* glassy InGaZnO4, In atom (with a share of the trapped electrons; neighbours O at 2.11, 2.18, 2.18 and 2.46 Å; nearest metal In at 2.84 Å; 4.25 Å from the defect) at interstitial H (charge -1; as a hydroxyl; nearest metals Zn at 2.4 Å, Zn at 2.5 Å, In at 2.6 Å, Zn at 3.0 Å and Ga at 3.4 Å): HSE06 on r²SCAN geometries (remark: such values missed their lab check, which had only other elements; a learned potential made the glass; metals trap two of the electrons, and in HSE06 such forms are almost never as stable as charge +1) quadrupole coupling C_Q of ¹¹⁵In -237 MHz, field-gradient asymmetry η 0.47
* In-Ga-O in the amorphous phase (In:Ga at. ratio 3:1), In atom (bonded to 5 O; 2.68 Å from the defect) at interstitial H (charge +1; as a hydroxyl; nearest metals In at 2.5 Å, In at 2.7 Å, In at 2.7 Å, Ga at 2.8 Å and Ga at 2.9 Å): HSE06 on r²SCAN geometries (remark: such values missed their lab check, which had only other elements; a learned potential made the glass; includes a lasting rearrangement of the glass) quadrupole coupling C_Q of ¹¹⁵In 262 MHz
* glassy In2O3, In atom (bonded to 6 O; 2.60 Å from the defect) at interstitial H (charge +1; as a hydroxyl; nearest metals In at 2.5 Å, In at 2.5 Å, In at 2.6 Å, In at 2.7 Å and In at 2.8 Å): LAK on r²SCAN geometries (remark: such values missed their lab check, which had only other elements; a learned potential made the glass) quadrupole coupling C_Q of ¹¹⁵In -177 MHz
* amorphous In-Ga-Zn oxide (In:Ga:Zn = 4:1:1), In atom (bonded to 6 O; 4.00 Å from the defect) at an O vacancy (charge 0; the missing O was bonded to 3 In and 1 Zn; nearest metals In at 1.7 Å, In at 2.1 Å, Zn at 2.3 Å, In at 2.4 Å and Zn at 3.3 Å): HSE06 on r²SCAN geometries (remark: such values missed their lab check, which had only other elements; a learned potential made the glass; it may ionize in a larger cell) quadrupole coupling C_Q of ¹¹⁵In 216 MHz